Simulation summary

PrCd<sub>3</sub> (#225) was studied in DFT (PBEsol), where its average volume per atom equals 23 Å^3/atom.